DFT results

r²SCAN run on Mg2Mn3TiS8 (C2/m) (remark: metallic, and in good metals electrons carry most of the heat) finished: ratio of bulk to shear moduli (K/G) = 3.81, longitudinal sound velocity = 5.56 km s⁻¹, shear wave velocity = 2.45 km s⁻¹, Debye sound velocity vD = 2.77 km s⁻¹, Debye temperature (ΘD) = 305 K, theoretical minimum κL = 0.80 W/mK